PtO(OH)2 (P212121) / DFT (r2SCAN) / crystal density: 8.02 g/cm^3 / E_coh per atom: 3.89 eV per atom
BiSbF (P1) / r2SCAN+rVV10 / volume per atom: 24.4 Å^3/atom